[harmonic transition-state theory on optB88-vdW//rev-vdW-DF2] elementary step N2H4* → NH2NH* + H* on Ir(211) precovered with 1.6 cyclopentadienyl groups per nm², supercell area of 1.82 nm² (remark: the same calculation in rev-vdW-DF2 missed its lab check on clean surfaces' barriers): 200 °C forward rate constant, log10(k/s⁻¹) = 8.6, 300 °C forward rate constant, log10(k/s⁻¹) = 9.3, 400 °C forward rate constant, log10(k/s⁻¹) = 9.9, log10 of the reverse rate coefficient in s⁻¹ per surface site at 300 °C, for unit coverages of the reacting species = 1.9